Calculated properties

According to r2SCAN, AlRu$_6$Zr$_5$ (Immm) has a formation energy per atom of -0.7 eV atom⁻¹.

According to r2SCAN, Fe$_9$Zr$_2$Hf (R$\bar{3}$m) has a formation energy per atom of -0.1 eV atom⁻¹.

At the r2SCAN level, Ga$_4$Ag$_5$Mg$_2$ (P$\bar{1}$) shows a formation energy per atom of -0.1 eV atom⁻¹.

According to r2SCAN, TaYbBa$_2$O$_6$ (I4/m) has a formation energy per atom of -3.4 eV atom⁻¹.

At the r2SCAN level, IrRhCo$_2$ (I$\bar{4}$m2) shows a formation energy per atom of 0.1 eV atom⁻¹.

At the r2SCAN level, Al$_2$MnTi$_3$ (Cmmm) shows a formation energy per atom of -0.3 eV atom⁻¹.

At the r2SCAN+rVV10 level, In2Sn5Bi2 (C2/m) shows a formation energy per atom of 0.1 eV atom⁻¹.

At the r2SCAN+rVV10 level, NbK$_2$Cl$_4$F$_2$ (C2/m) shows a formation energy per atom of -2.4 eV atom⁻¹.